Simulation summary

| compound | case | theory | remark | result |
|---|---|---|---|---|
| tetragonal (P42/nmc) ZrO2 doped with 18.8 at.% Ti (cation basis) | zero pressure, one Zr26Ti6O64 SQS | r2SCAN meta-GGA | the same calculation in r2SCAN+rVV10 missed its lab check; the tetragonal cell is distorted, and is tetragonal only on average | mean static permittivity (at fixed strain) 40.4; lowest principal static permittivity (at fixed strain) 19.8; middle principal static permittivity (at fixed strain) 44.1; highest principal static permittivity (at fixed strain) 57.4 |
| t-phase Hf0.5Zr0.5O2 (P42/nmc) with 6.25% Ba (cation-site basis) and 3.12% compensating O vacancies (O-site basis) | epitaxially strained to the (001) plane of the polar phase at +2% biaxial strain, in its own lowest-energy orientation, single Hf15Zr15Ba2O62 SQS | DFT-LDA | the same calculation in r2SCAN+rVV10 missed its lab check; the tetragonal cell is distorted, and is tetragonal only on average | mean static permittivity (at fixed strain) 28.8; static permittivity normal to the film (at fixed strain, with its fourfold axis in the film's plane) 32.0; lowest principal static permittivity (at fixed strain) 24.0; middle principal static permittivity (at fixed strain) 29.6; highest principal static permittivity (at fixed strain) 32.8 |
| (Al, H) co-doped anatase TiO2 (1 Al_Ti + 1 H_i in 8 f.u.) | space group P1, lowest-energy configuration sampled, fully relaxed at zero pressure, a ≤ b in the parent anatase frame, single domain, strain held fixed, 0 K | r2SCAN+rVV10 with PBEsol's Born charges and ε∞ | this method missed its lab check | mean static permittivity 39.9; static permittivity along a 45.8; static permittivity along b 50.4; static permittivity along c 23.6 |
| t-phase HfO2 (P42/nmc) with 6.25% In (cation-site basis) and 1.56% compensating O vacancies (O-site basis) | epitaxially strained to the (001) plane of the polar phase at -2% biaxial strain, in its own lowest-energy orientation, single Hf30In2O63 SQS | r2SCAN meta-GGA | the same calculation in r2SCAN+rVV10 missed its lab check; the tetragonal cell is distorted, and is tetragonal only on average | mean static permittivity (at fixed strain) 26.7; static permittivity normal to the film (at fixed strain, with its fourfold axis in the film's plane) 30.9; lowest principal static permittivity (at fixed strain) 19.4; middle principal static permittivity (at fixed strain) 29.5; highest principal static permittivity (at fixed strain) 31.1 |
| polar orthorhombic (Pca21) ZrO2 | (111) film at +3% biaxial strain | r2SCAN meta-GGA | not checked against measurements | mean static permittivity (at fixed strain) 32.4; static permittivity normal to the film (at fixed strain) 32.0; mean optical permittivity 5.00; static permittivity along the long axis a (at fixed strain) 22.2; static permittivity along b (at fixed strain) 35.0; static permittivity along the polar axis c (at fixed strain) 40.1 |
| polar orthorhombic (Pca21) HfO2 with Sn on 3.12% of the cation sites | zero pressure, one Hf31SnO64 SQS | r2SCAN meta-GGA | - | mean static permittivity (at fixed strain) 21.6; static permittivity along the long axis a (at fixed strain) 19.0; static permittivity along b (at fixed strain) 23.6; static permittivity along the polar axis c (at fixed strain) 22.3 |
| monoclinic (P21/c) Hf0.5Zr0.5O2 with Ga on 12.5% of the cation sites and compensating vacancies on 3.12% of the O sites | clamped to the polar phase's (001) plane at -2% biaxial strain, in its own lowest orientation, one quasi-random Hf14Zr14Ga4O62 cell | GGA-PBEsol | not checked against measurements | mean static permittivity (at fixed strain) 18.1; static permittivity normal to the film (at fixed strain, with its long axis along the film's normal and its twofold axis in the film's plane) 16.2; mean optical permittivity 5.02; lowest principal static permittivity (at fixed strain) 15.9; middle principal static permittivity (at fixed strain) 18.8; highest principal static permittivity (at fixed strain) 19.7 |
| polar orthorhombic (Pca21) HfO2 with Ce on 6.25% of the cation sites | (001) film at +1% biaxial strain, one quasi-random Hf30Ce2O64 cell | r2SCAN meta-GGA | not checked against measurements | mean static permittivity (at fixed strain) 24.1; static permittivity normal to the film (at fixed strain) 24.6; mean optical permittivity 4.85; static permittivity along the long axis a (at fixed strain) 20.9; static permittivity along b (at fixed strain) 26.8; static permittivity along the polar axis c (at fixed strain) 24.6 |